Calculated properties

Crystal; Symmetry; Case; Functional; Result; experiment
CoRu5NbTa; Immm; -; r2SCAN; E_f -0.1 eV/atom; -
cinnabar-type HgSe; -; under biaxial strain of +2.25% in the (0001) plane, other dimensions fixed; HSEsol; calculated band gap 1.3 eV; unstrained HgSe (F-43m): band gap 0.0 eV (zero-gap material)
ZrSe; P63/mmc; -; MACE-MPA-0 (machine-learned potential); lowest Γ-point phonon frequency excluding acoustic modes (imaginary reported as negative) 133.8 cm^-1; -
NbZrHf2O8; Amm2; -; PBEsol; d_max from Zr to its first coordination shell 2.347 angstrom; -